compound, symmetry, functional, total magnetic moment per atom [μ_B/atom]
CoFe10Zn, "P4/mmm, No. 123", DFT (r2SCAN), 2.4